DFT results

the gas-phase dissociative ionization e⁻ + Hf(EtCp)(NMe2)3 → Hf(NMe2)3⁺ + EtCp + 2 e⁻ by r2SCAN-D4//ωB97X-D3(BJ) (remark: not checked against measurements) -> minimum energy thermochemically required for the reaction at 0 K 9.30 eV
the reaction CH3NC* → CH2NC* + H* on W(110) by optB88-vdW//rev-vdW-DF2 (remark: the same calculation in rev-vdW-DF2 missed its lab check) -> activation energy from the adsorbed reactant 0.95 eV
gas-phase DEA reaction e⁻ + TeH → Te + H⁻ by ωB97M-V//ωB97X-D3(BJ) (remark: not checked against measurements) -> minimum energy thermochemically required for the reaction at 0 K 1.97 eV
amorphous oxide with a metal composition of In:Ga:Zn = 2:1:2, In atom (bonded to 5 O at 2.04 to 2.37 Å), undefected host, quenched structure no. 4 by LAK on r2SCAN geometries (remark: such values missed their lab check, which had only other elements; a learned potential made the glass) -> ¹¹⁵In NMR quadrupolar coupling parameter C_Q -124 MHz
AlN, aluminum–nitrogen divacancy, charge 0, atom: Al with 4 N at 1.81 to 2.28 Å, 2.6 Å from the defect by r2SCAN meta-GGA -> QTAIM atomic charge of Al in the ground state 2.36 e, shift in the QTAIM atomic charge of Al from its value in the defect-free crystal -0.04 e
the gas-phase dissociation SnH3Me → SnH2Me + H by B2GP-PLYP-D3(BJ)//ωB97X-D3(BJ) (remark: not checked against measurements) -> bond cleavage energy at 0 K 3.16 eV
Pd at the Σ13 (320)[001] symmetric tilt grain boundary in fcc Cu, Γ = 1/0.69 atoms/nm² by GGA-PBEsol (remark: the same calculation in r2SCAN missed its lab check) -> E<sub>seg</sub>,min (from a bulk Cu substitutional site, negative if bound) -0.37 eV
a-SiO<sub>2</sub> with an OH site density of 4.1 sites/nm², butyl(dimethylamino)dimethylsilane adsorbed, 1.45 nm² surface unit cell by transition-state theory on ωB97M-V//r2SCAN+rVV10 (remark: not checked against measurements; one patch of a glass that a learned potential made; the slab has a lower form) -> Arrhenius activation energy E<sub>a</sub>,des for desorption of the intact molecule, T = 250 °C 1.11 eV, log10 of the rate constant for non-dissociative desorption in s⁻¹ at 150 °C 6.4, log10 of the rate constant for non-dissociative desorption in s⁻¹ at 250 °C 9.0, log10 of the rate constant for non-dissociative desorption in s⁻¹ at 350 °C 10.7, log10 of the rate constant for non-dissociative desorption in s⁻¹ at 450 °C 11.9